MnCrHfO₇ in R3̄, rhombohedral | r²SCAN+U+rVV10 (remark: the magnetic order is undecided) | total magnetic moment per atom 0.30 μB per atom
G-phase Ti₆Co₇Al₁₆, Hᵢ defect | r2SCAN | binding energy Eb of one inserted H atom 1.22 eV | ΔV on adding one H atom 0.9 Å3 | net spin moment change of the simulation cell after inserting one hydrogen atom -0.73 μ_B
Hf₃GaN in Cmcm, orthorhombic, (010) surface plane | r2SCAN | electron work function 4.93 eV
CaLu₂HfSe₆ in C2, monoclinic | r2SCAN | cell volume per atom 27.2 Å³/atom
Zn₂NHF₂ in Cc, monoclinic | r2SCAN | bulk elastic modulus 16 GPa
Al₃O₄(OH) in P1, triclinic | r2SCAN | D_calc 3.67 g/cm^3 | energy relative to competing phases 29 meV per atom | cohesive energy 5.95 eV per atom
Ba₃Mo₂O₆N₂ in R3̄m, rhombohedral | r2SCAN | electronic contribution to the dielectric constant from r2SCAN 3.93
ilmenite-type manganese metastannate | r²SCAN+U | total magnetic moment per atom 0.00 μB per atom
Mg8Ni7RuRh8In8 in I-4m2, (112) surface, no spin | r2SCAN | E_surf 1.50 J/m²
Cu₂NiAl in P4/mmm, tetragonal | r2SCAN | D_calc 7.60 g/cm^3 | energy relative to competing phases 52 meV per atom | cohesive energy 4.29 eV per atom | total density of states (TDOS) at EF 0.50 per eV per atom
BaCd₄Al₁₂Te₃Se₆S₁₂ in Fmm2, orthorhombic | r2SCAN | D_calc 3.60 g/cm^3 | energy relative to competing phases 48 meV per atom | cohesive energy 3.88 eV per atom
Cd₂SiSeF₆ in I4̄2d, tetragonal | r2SCAN | total magnetic moment per atom 0.00 μB per atom